r2SCAN+rVV10 predicts that tetragonal Fr2YbBr4 (I4/mmm) has a shear modulus of 7.0 GPa, a Young's modulus of 18.7 GPa, a Poisson ratio of 0.33, a density of 5.40 g/cm³, a hydrostatic bulk modulus of 18.7 GPa and a universal anisotropy index of 5.2.